1. RuRh2Ga3 [P-3m1], (10-10) surface, 11.0 Å film: DFT (PBEsol) work function 4.58 eV
2. (100) monoclinic Au3InSbBi surface [P21/m], 14.8 Å thick film: HLE17 work function 4.95 eV
3. (10-10) trigonal Hf2N surface [P-3m1], 11.1 Å thick film: r²SCAN+SOC work function 3.69 eV
4. (101) tetragonal Ta2VMo3 surface [P4/mmm], 9.0 Å thick film: HISS+SOC work function 3.71 eV
5. Au2Cu [P-62m], (10-10) surface, 13.0 Å film: hybrid DFT (HSE06) work function 4.76 eV
6. Ge3Te4 [C2/m], (110) surface, 11.4 Å film: DFT-LDA work function 5.03 eV
7. (001) orthorhombic ScGe2 surface [Cmcm], 7.6 Å thick film: HISS work function 4.24 eV
8. (010) orthorhombic URuB4 surface [Cmmm], 9.3 Å thick film: hybrid DFT (HSE06) work function 3.30 eV
9. (100) orthorhombic Sc2Si3 surface [Fdd2], 9.0 Å thick film: N12-SX work function 3.43 eV
10. WMoSSe3, Nb substituting for W in a sheet, 1 in 6: r²SCAN+rVV10 (remark: doubtful) work function 5.87 eV
11. (101) rutile WO2 surface [P42/mnm], 7.1 Å thick film: DFT (r2SCAN) work function 3.85 eV [observed: WO2 (P21/c): work function 4.95 eV]
12. (100) orthorhombic Ti5WGe2Si2 surface [Cmmm], 7.1 Å thick film: rev-vdW-DF2 work function 4.05 eV
13. YPt4Ge, slab model of the (001) surface, ca. 14 Å thick, in the ordered crystal's own setting, outermost Y sites occupied by Sc: MVS work function 4.22 eV
14. (111) cubic Cu2P surface [Fm-3m], 6.2 Å thick film: DFT (PBEsol) work function 5.19 eV
15. (101) tetragonal Nb2Si surface [I4/mcm], 3.9 Å thick film: TASK work function 3.53 eV
16. (110) triclinic In6HgTe4 surface [P-1], 12.1 Å thick film: DFT (PBEsol) work function 4.39 eV
17. (10-10) hexagonal Y2CuAl3 surface [P63/mmc], 9.5 Å thick film: DFT (r2SCAN) work function 3.16 eV
18. (110) cubic MnRhPtAl surface [F-43m], 6.4 Å thick film: HLE17 work function 5.02 eV
19. (10-10) hexagonal Cu5Al surface [P-62m], 15.3 Å thick film: hybrid DFT (HSE06) work function 4.19 eV
20. (110) tetragonal BaSr4Ca surface [P4/mmm], 6.7 Å thick film: DFT (PBEsol) (remark: doubtful: the cells may differ in a second way, such as a distortion that only some of them made, so their differences needn't come from the stated change) work function 2.47 eV
21. Ca3PtAl3Sn2, slab model of the (10-10) surface, ca. 12 Å thick, in the ordered crystal's own setting, outermost Ca sites occupied by Sr: DFT-LDA work function 3.05 eV
22. (110) tetragonal Co2ZnAl3 surface [P4/mmm], 4.0 Å thick film: r²SCAN+rVV10 work function 4.72 eV
23. ZrPdIn2, slab model of the (001) surface, ca. 10 Å thick, in the ordered crystal's own setting, outermost In sites occupied by Al: DFT (r2SCAN) work function 4.17 eV
24. HPbOI, point defect P_O in a sheet, dopant: P, 25%: r²SCAN+rVV10 (remark: doubtful) work function 4.80 eV
25. VWGe4 [P4/mmm], (110) surface, 9.3 Å film: hybrid DFT (HSE06) (remark: doubtful) work function 4.40 eV
26. (110) cubic MnAuCuAl surface [F-43m], 6.5 Å thick film: DFT (PBEsol) work function 4.63 eV
27. monoclinic MoTlOCl4 [C2], two-dimensional structure, 2-layer-thick film: DFT-LDA (remark: doubtful) work function 6.01 eV
28. (100) tetragonal CaNiCN surface [P4/nmm], 10.3 Å thick film: DFT (r2SCAN) work function 2.92 eV
29. (100) tetragonal Ba2Y2Bi2S surface [I4/mmm], 10.3 Å thick film: hybrid DFT (HSE06) work function 2.64 eV
30. trigonal Nb3S4 [P-3m1], two-dimensional structure, number of layers: 1: vdW-DF work function 5.83 eV
31. (001) monoclinic Sc3PdGe3 surface [C2/m], 12.3 Å thick film: DFT (PBEsol) work function 3.72 eV
32. TaNi2Te3, Co substituting for Ni (9-fold site) in a sheet, 1 in 12: DFT (PBEsol) (remark: doubtful: the result may have an error that comes from the set-up or the analysis) work function 4.57 eV